According to HISS, a Si dangling bond (backed by three N) near the interface of SiO2 on Si3N4 (at a depth of 6.8 Å in amorphous Si₃N₄ from interface 1) (remark: one site in one model; a metastable level in HSE06; a nearby site is lower; a lower state of another sort isn't counted; the same calculation in HSE06 missed its lab check) has an ε(+1/0) − E_VBM, a-Si₃N₄ of 4.18 eV and an ε(0/-1) − E_VBM, a-Si₃N₄ of 3.93 eV.